First-principles data

formula  symmetry  case  functional  surface energy [J/m²]
2H-InCuO2(10-10) surface  -  -  r²SCAN  0.8
Al3As5O12(10-11) surface  R3  -  r²SCAN  0.4
C12As4N12F31I(1-10) surface  P1  -  r²SCAN+rVV10  0.1
AlGa3In2As6(100) surface  P1  -  r²SCAN+rVV10  0.8
NiTe3  P-3m1  (01-11) surface, no spin  r²SCAN+rVV10  0.4
Ca3TeSe2  P63/mmc  (10-12) surface  r²SCAN+rVV10  0.8
Ag20Ge10OS20(001) surface  P-1  -  r²SCAN  0.4
Tl4SiCS6(110) surface  P-1  -  r²SCAN+rVV10  0.3
Cu3O4(011) surface  P-1  -  r²SCAN+U+rVV10  1.1
SnBeO3(01-18) surface  R-3c  -  r²SCAN  1.6
GaIn5Pt3Rb(0001) surface  R-3m  -  r²SCAN+rVV10  0.2
K2AgHF2I2(011) surface  C222_1  -  r²SCAN+rVV10  0.2